First-principles data

[HSE06 hybrid DFT] CrRh [P4/mmm], (110) surface, 9.2 Å film: calculated band gap = 0.0 eV
[r2SCAN meta-GGA] Fe2PtNiN [P4/mmm], Ru substitutional on Fe, 1 in 12: substitutional energy = 1.2 eV
[GGA-PBEsol] Hf5Ga2N3 [R-3m], neutral Ga-on-N antisite (site 1 of 2), 40-atom cell: N(E) within ~0.4 eV of EF = 0.365 states/eV per atom
[DFT-LDA] Y6Zn5Sn [Immm], Sc substitutional on Y (next to 1 Sn, 6 Y and 7 Zn), 16.7% Sc: N(E) within ~0.4 eV of EF = 0.778 states/eV per atom